{"formula": "amorphous InGaZnO4", "case": "O atom (bonded to 2 In, 1 Ga and 1 Zn; 3.60 Å from the defect) at interstitial H (charge +1; as a hydroxyl; nearest metals Zn at 2.3 Å, In at 2.5 Å, Zn at 2.6 Å, Ga at 2.6 Å and Zn at 2.8 Å)", "xc": "HSE06 on r2SCAN geometries", "remark": "such values missed their lab check; a learned potential made the glass; the sign means little, as η is near 1", "C_Q(¹⁷O) [MHz]": 2.79}